Computed values

DD-PBE0 on HSE06 geometries predicts that the (V_Ga + W_In) complex in InGaZnO4 (indium gallium zinc oxide) (P2/m) (Ga and Zn ordered in rows, charge +1, spin 1/2, on the In site with 6 O at a mean 2.19 Å, about C1 symmetry, nucleus: Ga with 5 O at 1.81 to 2.15 Å, 2.15 Å from the atom with the most spin) (remark: not fully relaxed; the isotropic part lacks core polarization) has a gallium-69 contact hyperfine constant of -46.6 MHz and an axial hyperfine coupling constant b of ⁶⁹Ga (with A∥ = a + 2b) of -0.80 MHz.